Simulation summary

When CI₃F₃Si (C2/m) (at 3 GPa) is calculated with r2SCAN+D3(BJ)+SOC, the calculated energy band gap is 2.73 eV.